ordered PbGe0.5Si1.5C3 (P31m) by DFT-PBEsol -> average electron effective mass 0.41 m_e
beta-AlNi, neutral Al on the Ni site, 32-atom cell by DFT (LDA) -> density of states N(E) averaged over approximately EF ± 0.4 eV 0.367 states/eV per atom
Ir3Rh (C2/m), (010) surface, 4.1 Å film by DFT (LDA) -> density of states N(E) averaged over approximately EF ± 0.2 eV 1.730 states/eV per atom
CdPSe3 (R-3), sheet, 2 layers by PBE0@PBE -> valence band maximum below the vacuum level 6.62 eV
GeSiO4 (P21/c) by SCAN -> calculated E_gap 3.65 eV
Si2CGe (P-4m2), neutral Ge interstitial, 32-atom cell by DFT-PBE -> density of states N(E) averaged over approximately EF ± 0.4 eV 0.186 states/eV per atom
rhodium sulfide (Rh2S3) (R-3c), (0001) slab, 10.6 Å film by DFT-PBE -> γ_surf 0.98 J/m^2
ordered Ga0.5Al0.5P0.5As0.5 (P3m1), substitutional S impurity at the As site, 1 in 9 by DFT-PBEsol -> calculated largest Eg near the Fermi energy 1.152 eV, calculated gap between the highest occupied and lowest unoccupied levels 0.000 eV
ThCr2Si2-type Ru2BaAs2 (I4/mmm), substitutional Si impurity at the As site, 3.85% Si by DFT (r2SCAN) -> density of states N(E) averaged over approximately EF ± 0.4 eV 0.353 states/eV per atom
ordered Hf0.5Zr0.5O2 (P2_1/m) by HSE06@PBE -> calculated E_gap 6.25 eV
Pd2Ni5 (C2/m), (100) surface, 12.5 Å film by revPBE -> electron work function 4.45 eV
CdI2-type SnSe2, sheet, 2 layers by r2SCAN+D3(BJ) -> valence band maximum below the vacuum level 6.30 eV